Simulation summary

Calculations on Li2NbSe2 (Fmm2, #42) with MS2 (remark: doubtful: it includes the strain energy of another functional's geometry) yield an E − E(P-4m2 order, 67% unlike pairs) of -85.50 meV per atom.
With PET-OMat-S (machine-learned potential), we obtain for Li2VSe2 (P-4m2, #115) (P-4m2 chemical order, 33% hetero-pairs) an E − E(P-4m2 order, 67% unlike pairs) of 56.57 meV per atom.